At the r2SCAN, for one domain at 0 K level, sodium barium tin sulfide (Na2BaSnS4) [I-42d, tetragonal] shows a size of the longitudinal piezoelectric coefficient d along c of 0.0 pC/N.
According to r2SCAN, for one domain at 0 K, zinc-blende LiF has a size of the longitudinal piezoelectric coefficient d along c of 0.0 pC/N.
According to r2SCAN+rVV10, for one domain at 0 K, ordered Na0.2Li0.8I [Cmc2_1, orthorhombic] has a size of the longitudinal piezoelectric coefficient d along c of 41.0 pC/N.
At the r2SCAN, for one domain at 0 K level, Ce3GeO8 [I-42m, tetragonal] shows a size of the longitudinal piezoelectric coefficient d along c of 0.0 pC/N.
According to r2SCAN, for one domain at 0 K, RhO2H [Pmn2_1, orthorhombic] has a size of the longitudinal piezoelectric coefficient d along c of 0.8 pC/N.
According to r2SCAN, for one domain at 0 K, sodium beryllium chloride (Na2BeCl4) [Pmn2_1, orthorhombic] (remark: relaxed again to an a axis 11% shorter than its try's) has a size of the longitudinal piezoelectric coefficient d along c of 8.7 pC/N.
According to r2SCAN, for one domain at 0 K, potassium barium cobalt hydride (KBaCoH6) [F-43m, cubic] has a size of the longitudinal piezoelectric coefficient d along c of 0.0 pC/N.
According to r2SCAN+rVV10, for one domain at 0 K, Ag2CdI4 [I-42m] has a size of the longitudinal piezoelectric coefficient d along c of 0.0 pC/N.
At the r2SCAN, for one domain at 0 K level, BaCO3 [R3m] shows a size of the longitudinal piezoelectric coefficient d along c of 23.4 pC/N.
According to r2SCAN, for one domain at 0 K, C2HN3 [Cc, monoclinic] has a size of the longitudinal piezoelectric coefficient d along c of 0.3 pC/N.
According to r2SCAN, for one domain at 0 K, LiH2PO4 [Pna2_1, orthorhombic] has a size of the longitudinal piezoelectric coefficient d along c of 3.7 pC/N.
At the r2SCAN, for one domain at 0 K level, barium magnesium fluoride (BaMgF4) [Cmc2_1, orthorhombic] shows a size of the longitudinal piezoelectric coefficient d along c of 9.0 pC/N.
At the r2SCAN, for one domain at 0 K level, NaAs3F10 [P6_3, hexagonal] shows a size of the longitudinal piezoelectric coefficient d along c of 13.3 pC/N.
At the r2SCAN, for one domain at 0 K level, PbBi2O3(TeO3) [Cmc21] shows a size of the longitudinal piezoelectric coefficient d along c of 7.7 pC/N.
According to a symmetry test for piezoelectricity, terbium scandium sulfide (TbScS3) [Pnma, orthorhombic] has a size of the longitudinal piezoelectric coefficient d along c of 0.0 pC/N, a largest coupling of a longitudinal thickness vibration of 0.0 %, a largest longitudinal piezoelectric strain coefficient of 0.0 pC/N, a largest longitudinal piezoelectric stress coefficient of 0.00 C/m², a largest transverse coefficient e31,f of a clamped film of 0.00 C/m² and a largest longitudinal piezoelectric voltage coefficient of 0 mV m/N.
According to r2SCAN+rVV10, for one domain at 0 K, Ba3Br5F [Amm2] has a size of the longitudinal piezoelectric coefficient d along c of 20.7 pC/N.